First-principles data

When the reaction MoH2Cp2* → MoH2(Cp)* + (Cp)* on Mo(110) precovered with 4.6 NH per nm² (1.75 nm² cell) is calculated with harmonic transition-state theory on optB88-vdW//rev-vdW-DF2 (remark: the same calculation in rev-vdW-DF2 missed its lab check on clean surfaces' barriers; an adsorbate's ring lies on the surface, and has nearly left its metal; may be too fast, as any rise to the separated fragments isn't counted), the log10 of the forward rate constant in s⁻¹ (200 °C) is 9.2, the log10 of the forward rate constant in s⁻¹ (300 °C) is 9.9 and the log10 of the forward rate constant in s⁻¹ (400 °C) is 10.4.